DFT results

We ran DFT-r2SCAN on the F_{i} defect in Nb3Si in I-4 and found that its binding energy of an extra fluorine atom to the host lattice is 1.65 eV, its effective volume of one added fluorine atom is 10.3 Å³ and its change in total magnetic moment of the cell on adding one F atom is 0.00 μB.
When the F_{i} defect in TaMoC in C2/m is calculated with DFT-r2SCAN, the binding energy of an extra fluorine atom to the host lattice is 0.72 eV, the effective volume of one added fluorine atom is 10.0 Å³ and the change in total magnetic moment of the cell on adding one F atom is 0.00 μB.
We ran DFT-r2SCAN on interstitial F in Mg6Zn7 in R-3m and found that its binding energy of an extra fluorine atom to the host lattice is 4.40 eV, its effective volume of one added fluorine atom is 7.8 Å³ and its change in total magnetic moment of the cell on adding one F atom is 0.00 μB.
When interstitial F in Nb4O5 in P42/nmc is calculated with DFT-r2SCAN (remark: may include the filling of a band), the binding energy of an extra fluorine atom to the host lattice is 2.00 eV.
When interstitial F in Pd5Al2Si in Pbam is calculated with DFT-r2SCAN, the binding energy of an extra fluorine atom to the host lattice is 1.20 eV, the effective volume of one added fluorine atom is 17.3 Å³ and the change in total magnetic moment of the cell on adding one F atom is 0.00 μB.
When interstitial F in D022 TiAl3 in I4/mmm is calculated with DFT-r2SCAN, the binding energy of an extra fluorine atom to the host lattice is 1.42 eV, the effective volume of one added fluorine atom is 13.8 Å³ and the change in total magnetic moment of the cell on adding one F atom is 0.00 μB.
When the F_{i} defect in Nb2RuB2 in P4/mnc is calculated with DFT-r2SCAN, the binding energy of an extra fluorine atom to the host lattice is -0.96 eV, the effective volume of one added fluorine atom is 8.7 Å³ and the change in total magnetic moment of the cell on adding one F atom is 0.00 μB.
When the F_{i} defect in Sc3GeN2 in P63/mmc is calculated with DFT-r2SCAN, the binding energy of an extra fluorine atom to the host lattice is 3.09 eV, the effective volume of one added fluorine atom is 8.7 Å³ and the change in total magnetic moment of the cell on adding one F atom is 0.00 μB.